DFT results

Crystal  System  Theory  Remark  Site-averaged O 1s core-level binding-energy shift (initial-state approximation, referenced to the mean inside the amorphous SiO2 layer on the upper face of the channel) [eV]  Lowest initial-state O 1s chemical shift referenced to the average binding energy in the interior of the amorphous SiO2 on the upper channel surface [eV]  max ΔBE_initial(O 1s) vs. the interior average of a-SiO2 on the upper channel surface [eV]
ZrO2/SiO2/Si(001)  model's 6 O atoms bonded to one Si and one Zr in the amorphous SiO2 on the channel's lower face in a stack  PBEsol on HSE06 geometries  atoms' shifts narrowly missed their lab check; one small model of the interface; includes this model's interface dipole  -0.64  -0.75  -0.51